compound  symmetry  case  theory  remark  result
L12 CrNi3  Pm-3m  -  WC  -  atomic volume 10.8 Å³/atom
MgTaRh₂  P4/mmm, tetragonal  -  OFR2  -  atomic volume 15.4 Å³/atom
Mg₂Cd₃S₃Te₂  R3m, rhombohedral  uniaxial strain ε = -0.8% along [112̄0]  DFT-r2SCAN  -  atomic volume 28.1 Å³/atom
Hg₄SnSe₃Te₂  R3m, rhombohedral  -  DFT-r2SCAN  -  formation energy -0.17 eV atom⁻¹
NaScIn₂Cl₆  R3, rhombohedral  -  DFT-HSE06  doubtful  m_h* (harmonic average over directions) 1.570 m_e
SnPtS₄  Imma, orthorhombic  -  DFT-PBEsol  -  transverse wave speed c_T in a polycrystalline solid 2.268 km/s; Debye characteristic temperature from elastic data 267.4 K
Mg₃CdO₄  Pmmm, orthorhombic  keeping the Mg₃ZnO₄ lattice  TASK  -  calculated lowest direct band-gap energy E_dir 5.232 eV
Al₂BP₂As  P3m1, trigonal  -  DFT-PBEsol  -  electron effective mass 0.34 m_e
ScTaO₄  C2/c, monoclinic  -  DFT-PBEsol  -  atomic volume 10.9 Å³/atom
YPtAuAg  I4̄m2, tetragonal  -  DFT-PBEsol  -  atomic volume 18.1 Å³/atom
Mg3ZnSe4  P-43m  at 10 GPa  DFT-r2SCAN  -  atomic volume 22.0 Å³/atom
CdZn3Se4  P-4m2  -  PET-MAD-S 1.6 (machine-learned potential)  -  atomic volume 24.2 Å³/atom
Cu₂MgSiTe₄  I4̄2m, tetragonal  -  PET-OMat-S (machine-learned potential)  -  formation energy -0.28 eV atom⁻¹
Sn2ClF5  I4mm  -  DFT-HSE06  -  atomic volume 22.6 Å³/atom
KNaLiVTe₄  I4̄, tetragonal  -  r2SCAN+SOC  -  atomic volume 34.6 Å³/atom
KBaSb  P6₃/mmc, hexagonal  -  PET-OMAD-S (machine-learned potential)  -  arithmetic mean of the Voigt and Reuss shear moduli 15.45 GPa; E_Hill 38.00 GPa; single-crystal elastic constant C11 43.33 GPa; single-crystal elastic constant C12 23.67 GPa; single-crystal elastic constant C13 7.73 GPa; single-crystal elastic constant C33 46.91 GPa
Mg₂NbPb  C2/m, monoclinic  -  DFT-PBEsol  -  calculated E_gap 0.00 eV
MgZrNi2  Fm-3m  +2.25% shear strain between [001] and [110]  vdW-DF2  -  frequency of the lowest Γ-point optical mode (negative values denote imaginary frequencies) 107.2 1/cm
AuAlS₂  R3̄m, rhombohedral  -  DFT-r2SCAN  -  electron effective mass 0.32 m_e
FrYSe₂  R3̄m, rhombohedral  uniaxial strain ε = +1.6% along [112̄0]  mBEEF  -  ΔE vs. the undeformed cell 1.289 meV per atom; uniaxial stress (+ tensile, − compressive) 0.863 GPa
CaGeIn₄S₈  R3m, rhombohedral  -  SevenNet-0 (machine-learned potential)  -  frequency of the lowest Γ-point optical mode (negative values denote imaginary frequencies) 36.99 1/cm
PtB  P4/nmm, tetragonal  -  HSEsol  doubtful: the k-mesh, or the interpolation on it, may be too coarse  mean carrier speed at the Fermi energy 4.963 10⁵ m/s
In2GaN3  P-3m1  +1% biaxial strain in the (0001) plane  LDA (VWN)  -  calculated E_gap 0.18 eV
CdIn₄Bi₄S  R3m, rhombohedral  -  DFT-PBEsol  -  single-crystal elastic constant C44 12.65 GPa; ν_H 0.334; polycrystalline longitudinal sound velocity 2.866 km/s; transverse wave speed c_T in a polycrystalline solid 1.430 km/s; Debye characteristic temperature from elastic data 145.6 K
YScCu₂O₂Se₂  P4mm, tetragonal  -  DFT-r2SCAN  without LO-TO splitting  highest Γ-point phonon frequency 543 1/cm
La₃CSb  Pm3̄m, cubic  -  DFT-PBEsol  -  formation energy -0.58 eV atom⁻¹
BaCa₂Ta₂O₈  R3m, rhombohedral  -  r2SCAN+D3(BJ)  doubtful: it includes the strain energy of another functional's geometry  mixing enthalpy with respect to R3̄m Ba₃Ta₂O₈ and R3̄m Ca₃Ta₂O₈ 65.54 meV per atom
RbScC₂S₂O₄  P1̄, triclinic  -  HSE06+BSE  -  exciton binding energy (lowest direct state) 1.374 eV; lowest bright exciton energy 2.845 eV
Ba₂CuAuO₄  P4/mmm, tetragonal  -  DFT-HSE06  -  electronic DOS in a window of about ±0.2 eV centered on the Fermi energy 0.310 states/eV per atom; arithmetic mean of the Voigt and Reuss shear moduli 28.83 GPa; E_Hill 70.15 GPa; single-crystal elastic constant C11 81.30 GPa; single-crystal elastic constant C12 0.72 GPa; single-crystal elastic constant C13 26.15 GPa
TaNbMoPd  F-43m  -  MACE-MPA-0 (machine-learned potential)  -  polycrystalline longitudinal sound velocity 4.880 km/s; transverse wave speed c_T in a polycrystalline solid 1.946 km/s; Debye characteristic temperature from elastic data 257.3 K
Pb2ZnS3  Cmcm  -  DFT-HSE06  -  formation energy -0.54 eV atom⁻¹
Cd₂OTe  I4̄2d, tetragonal  (001) plane strained biaxially by +3%  DFT-HSE06  -  atomic volume 24.0 Å³/atom